Computed values

When a nitrogen-on-oxygen substitution in A-type lanthanum(III) oxide (net magnetization 0 μB (q = +1), 1 μB (q = 0), metastable geometry for q = 0) is calculated with DD-r2SCAN + one-dimensional multiphonon theory with HSE06 coupling (remark: one charge is never the lowest (negative U); from an extrapolated curve; such values missed their lab check badly, and real capture can be far faster), the direct multiphonon capture cross-section at 300 K (electron capture at charge +1) is 2.7e-14 cm².
When an O vacancy with added NH near the interface of Al2O3 on Al0.25Ga0.75N(0001) (interface 1, Al₀.₂₅Ga₀.₇₅N (0001) (Ga face)/amorphous Al₂O₃, d = 0.8 Å into the Al₂O₃) is calculated with DFT-r2SCAN (remark: one site in one model; one charge is only metastable; the glass itself may hold the carrier; the same calculation in HSE06 missed its lab check), the transition level above valence band of Al0.25Ga0.75N (+2/0) is -0.03 eV and the transition level above valence band of Al0.25Ga0.75N (+1/0) is -0.17 eV.
When an indium-on-hafnium substitution in hafnium dioxide (space group P4₂/nmc) is calculated with r2SCAN with HSE06 band edges (remark: a further charge may be stable; this method missed its lab check), the highest stable charge is 1 e.
When interstitial Ir in β-Si3N4 (space group P63/m) (charge -2, spin 1/2, about C3h symmetry, nucleus: N with 3 Si at 1.73 to 1.75 Å, 5.42 Å from the atom with the most spin, mean of 6 alike) is calculated with DD-PBE0 on HSE06 geometries (remark: this charge is never the stable one), the isotropic ¹⁴N hyperfine coupling a is 0.80 MHz, the axial ¹⁴N hyperfine coupling b (A∥ = a + 2b) is 0.10 MHz, the quadrupole coupling eQVzz/h of ¹⁴N is -2.45 MHz and the net spin on the atom (in its Voronoi cell) is 0.002 electrons.
When a chromium-on-titanium substitution in anatase (titania) (charge +2, spin 1, about Cs symmetry, nucleus: O with 1 Cr at 1.78 Å and 2 Ti at 2.02 Å, 1.78 Å from the atom with the most spin) is calculated with r2SCAN on HSE06 geometries (remark: a lower, rearranged state exists; the ground state is unsure; in a test radical the isotropic part was over 25% off the all-electron value), the isotropic ¹⁷O hyperfine coupling a is 2.08 MHz and the axial ¹⁷O hyperfine coupling b (A∥ = a + 2b) is -3.61 MHz.
When an O atom (bonded to 3 In at 2.07 to 2.17 Å) in a-InZnO (In:Zn = 2:1) (quenched, defect-free, sample ID 6) is calculated with HSE06 on r2SCAN geometries (remark: such values missed their lab check; a learned potential made the glass), the quadrupole coupling C_Q of ¹⁷O is 6.04 MHz.
We ran DD-r2SCAN on Ca on Ga's site next to interstitial Li in beta-Ga2O3 (space group C2/m) (in its lowest form at each charge) (remark: not checked against measurements) and found that its relaxation volume (charge +1, Fermi level at the valence band top) is 19.2 Å³ and its relaxation volume (charge +1, Fermi level at the conduction band bottom) is 26.4 Å³.
We ran LAK ΔSCF on r2SCAN geometries on a Zn atom (with a share of the trapped electrons; neighbours O at 1.92 and 2.06 Å; nearest metal Zn at 2.42 Å; 1.62 Å from the defect) at an O vacancy (charge 0; the missing O was bonded to 2 Ga and 2 Zn; nearest metals Zn at 1.6 Å, Zn at 1.6 Å, Ga at 1.9 Å, Ga at 2.5 Å and Ga at 3.5 Å) in a-GaZnO (Ga:Zn = 2:1) (remark: not checked against measurements; a learned potential made the glass) and found that its core-level Zn 2p binding-energy shift (relative to its element's mean in the defect-free film) is 0.80 eV.
We ran r2SCAN+rVV10 on tetragonal (P42/nmc) HfO2 with Y on 3.12% of the cation sites and P on 3.12% of the cation sites (stress-free, one quasi-random Hf30YPO64 cell) (remark: the tetragonal cell is distorted, and is tetragonal only on average; the cell is held, and may deform if free) and found that its effective polar phonon frequency is 207 cm-1.
When a Zn atom (bonded to 4 O; to 5 O without the defect; 2.38 Å from the defect) at an O vacancy holding one H (charge +1; as H on metal; the missing O was bonded to 1 In and 3 Zn; nearest metals Zn at 2.1 Å, Zn at 2.2 Å, Zn at 2.4 Å, In at 2.4 Å and Zn at 3.1 Å) in amorphous In-Zn oxide (In:Zn = 1:5) is calculated with LAK on r2SCAN geometries (remark: such values missed their lab check; a learned potential made the glass), the quadrupole coupling C_Q of ⁶⁷Zn is 35.1 MHz.
When a Ga atom (neighbours O at 1.85, 1.87, 1.92 and 1.97 Å; H at 1.75 Å; nearest metal Zn at 2.86 Å; 1.75 Å from the defect) at interstitial H (charge -1; as H on metal; nearest metals Ga at 1.8 Å, Zn at 1.8 Å, Zn at 2.8 Å, In at 2.9 Å and Ga at 3.1 Å) in amorphous indium gallium zinc oxide with an atomic ratio of In:Ga:Zn = 1:3:2 is calculated with r2SCAN ΔSCF (remark: not checked against measurements; a learned potential made the glass; usually not the lowest form at this charge; without the cell's charged background, about 0.2 eV higher per unit of positive charge), the core-level Ga 2p binding-energy shift (relative to its element's mean in the defect-free film) is -0.46 eV.
We ran DFT-HSE06 on interstitial sulfur diffusion in boron nitride (space group F4̄3m) (path: the lowest for long-range travel, charge +2) (remark: a change of spin could lower the barrier; a rival form or path lies close; not checked against measurements) and found that its migration volume (positive if pressure raises the barrier) is -0.8 Å³, its slope of the migration barrier with tensile biaxial strain in the (001) plane (minimum over orientations) is -176 meV/%, its slope of the migration barrier with tensile biaxial strain in the (001) plane (maximum over orientations) is 158 meV/%, its slope of the migration barrier with tensile strain under uniaxial stress along [110] (minimum over orientations) is -93 meV/% and its slope of the migration barrier with tensile strain under uniaxial stress along [110] (maximum over orientations) is 86 meV/%.
When the formation of RuCl(CO)₃* and CH₃CH(CH₂)CH₃* from Ru(CH₃CH(CH₂)CH₃)Cl(CO)₃* on RuAl(110) terminated by both Al and Ru atoms is calculated with harmonic transition-state theory on rev-vdW-DF2 (remark: this method missed its lab check on barriers; only an estimate, as no saddle converged), the log10 of the backward rate constant in s⁻¹ (300 °C, per site at unit coverages) is -6.0.
We ran B3LYP-D4/C-PCM on the TS of H₃O⁺-assisted aqueous acid hydrolysis of the In–O bond in the In(OH)F(H₂O)–OIn(OH)₂(H₂O) cluster model of In₂O₃ (3 further explicit waters, etchant at 1 mol/L, hydrolysis; at this point: In-O breaks) and found that its magnitude of the imaginary frequency is 66 cm-1.
When a defect pair of the hydrogen interstitial and a cadmium-on-gallium substitution in cubic gallium(III) phosphide (in the q = 0 charge state) is calculated with DFT-r2SCAN (remark: such values missed their lab check, which had only other elements; one k-point can split like atoms by about 0.3 eV), the initial-state P 2p binding-energy shift from the perfect crystal (one atom 2.4 Å from the defect's centre) is 0.41 eV, the initial-state P 2p binding-energy shift from the perfect crystal (mean over 3 atoms 2.7 Å from the defect's centre) is -0.33 eV, the initial-state Ga 2p binding-energy shift from the perfect crystal (mean over 3 atoms 3.7 Å from the defect's centre) is 0.07 eV, the initial-state Ga 2p binding-energy shift from the perfect crystal (mean over 5 atoms 3.9 Å from the defect's centre) is -0.08 eV and the initial-state Ga 2p binding-energy shift from the perfect crystal (mean over 3 atoms 4.2 Å from the defect's centre) is -0.07 eV.
We ran rev-vdW-DF2 on the band of the O-H stretch of weakly hydrogen-bonded OH bonded to Si (one mode per cell) at the reacting site after the step O-H* + SiH3(NiPr2) → O-SiH3* + HNiPr2 on amorphous SiO2 with 4.1 OH per nm² (1.5 nm² cell) (remark: not checked against measurements; one small patch, and a learned potential made the glass; the product may have lower forms) and found that its infrared intensity (per cell, field normal to the surface) is 4.9 km/mol.